Calculated properties

We ran PET-OMat-S (machine-learned potential) on Fe3Rh2PtNi2 [Cm, monoclinic] and found that its lowest ω_opt(Γ) (< 0 if imaginary) is 71.30 cm^-1.
We ran DFT-HSE06 on ZnTaNi2 [P4/mmm, tetragonal] and found that its lowest ω_opt(Γ) (< 0 if imaginary) is 123.7 cm^-1.
We ran DFT-PBEsol on TaZrW2C4 [P2/m, monoclinic] and found that its lowest ω_opt(Γ) (< 0 if imaginary) is -89.07 cm^-1.
When C6Cl4BrNO [P21] is calculated with rVV10, the lowest ω_opt(Γ) (< 0 if imaginary) is 10.00 cm^-1.
We ran PET-OMat-S (machine-learned potential) on MgRh6Pd [C2/m, monoclinic] and found that its lowest ω_opt(Γ) (< 0 if imaginary) is 118.7 cm^-1.
When In2Sb2B3N7 [Imm2, orthorhombic] is calculated with PET-OMat-S (machine-learned potential), the lowest ω_opt(Γ) (< 0 if imaginary) is -34.48 cm^-1.
We ran PET-OMat-S (machine-learned potential) on TiNi6Pb [P4/mmm] and found that its lowest ω_opt(Γ) (< 0 if imaginary) is 91.94 cm^-1.
We ran DFT-PBEsol on B1 scandium(III) nitride (+1% (001) biaxial strain) and found that its lowest ω_opt(Γ) (< 0 if imaginary) is 270.5 cm^-1.
When TiPtSn [P63/mmc] is calculated with PET-MAD-S 1.6 (machine-learned potential), the lowest ω_opt(Γ) (< 0 if imaginary) is 56.83 cm^-1.
When Ni3ZnAl2 [P4/mmm, tetragonal] is calculated with PET-OMat-S (machine-learned potential), the lowest ω_opt(Γ) (< 0 if imaginary) is 134.6 cm^-1.
We ran MACE-MPA-0 (machine-learned potential) on KLaSn2O6 [P4/mmm, tetragonal] and found that its lowest ω_opt(Γ) (< 0 if imaginary) is 48.62 cm^-1.
When Pd6CuIn2 [C2/m, monoclinic] is calculated with PET-OMat-S (machine-learned potential), the lowest ω_opt(Γ) (< 0 if imaginary) is 54.86 cm^-1.